First-principles data

r2SCAN predicts that Ge substituting for Si in ZrSiO4 (I41/amd) (1 in 6) has a substitution energy of 3.98 eV.
HSE06 predicts that the (11-20) surface of Ti2WMoC4 (R3m) (6.1 Å film) has a mean density of states in a window of roughly ±0.2 eV centred on EF of 0.198 states/eV per atom.